According to SOGGA, IrCr5 in P4/mmm (remark: doubtful: it includes the strain energy of another functional's geometry) has a formation energy from the elements of 0.0 eV/atom.

At the PBEsol level, Cu2PtNi5Fe4 in I4/mmm shows a formation energy from the elements of -0.1 eV/atom.

At the PET-OMat-S (machine-learned potential) level, MgYAl4 in P-3m1 shows a formation energy from the elements of -0.3 eV/atom.

At the SevenNet-0 (machine-learned potential) level, IrMnBaAs2 in I-4m2 (remark: not the ground state) shows a formation energy from the elements of -0.6 eV/atom.

According to r2SCAN, In5P3Sb2 in C2 has a formation energy from the elements of -0.3 eV/atom.

According to SCAN+rVV10, a freestanding sheet of SbGaTe3 in P21/m (1 layer) (remark: doubtful: it includes the strain energy of another functional's geometry) has a formation energy from the elements of -0.1 eV/atom.

As measured, Ag2GeS3 (Cmc21) has a formation enthalpy of -198 kJ/mol (298 K, EMF). According to PBEsol+D3(BJ), Ag2GeS3 in Cc (remark: doubtful: it includes the strain energy of another functional's geometry) has a formation energy from the elements of -0.2 eV/atom.

At the MS0 level, In2PdPtBa in P4/nmm (remark: doubtful: it includes the strain energy of another functional's geometry) shows a formation energy from the elements of -0.7 eV/atom.

According to PBEsol+D3(BJ), MgCdI4 in P2/m (remark: doubtful: it includes the strain energy of another functional's geometry) has a formation energy from the elements of -1.2 eV/atom.

As measured, La2Al2O6 (R-3c) has a formation enthalpy of -3588 kJ/mol, or -3.7185 eV/atom (298 K). At the SevenNet-l3i5 (machine-learned potential) level, LaAlO3 in C2/c shows a formation energy from the elements of -3.2 eV/atom.

According to r2SCAN, Y6Ni6Al2Ga in Immm has a formation energy from the elements of -0.6 eV/atom.

According to r2SCAN, VMgO3 in Cmcm has a formation energy from the elements of -2.8 eV/atom.